Task: estimate the transition-state theory on optB88-vdW//r²SCAN+rVV10 (no better than guessing on published processes) result for the initial uptake of MoO2Br2 with no inhibitor on bare Mo(110) versus amorphous Si3N4 with 4.3 NH2 and 4.3 NH per nm² (precursor at 10 Pa) (remark: r2SCAN+rVV10 missed its lab check on sticking probabilities; first steps on ideal surfaces, not a film's selectivity; one patch of a glass that a learned potential made; the slab has a lower form; this approach missed its lab check on selectivity; uptake on Mo(110) may be too high).
Answer: log10 of the uptake rate on Mo(110) over that on Si3N4 (250 °C) 0.0, log10 of the uptake rate on Mo(110) over that on Si3N4 (400 °C) 0.0 and log10 of the uptake rate on Mo(110) over that on Si3N4 (550 °C) 0.1